{"compound": "zinc(II) oxide (ZnO)", "system": "Mg_Zn-Na_Zn pair, in the q = -1 charge state", "method": "r²SCAN", "remark": "such values missed their lab check, which had only other elements", "initial-state Zn 2p core-level shift (CLS) in binding energy vs. pristine bulk, mean over 2 atoms 2.8 Å from the defect centre [eV]": -0.52, "initial-state chemical shift of the zinc 2p binding energy for one atom 4.0 Å from the centre of the defect, referenced to the perfect lattice [eV]": -0.26, "initial-state chemical shift of the zinc 2p binding energy for one atom 4.3 Å from the centre of the defect, referenced to the perfect lattice [eV]": -0.28, "initial-state Zn 2p core-level shift (CLS) in binding energy vs. pristine bulk, mean over 2 atoms 4.6 Å from the defect centre [eV]": -0.28}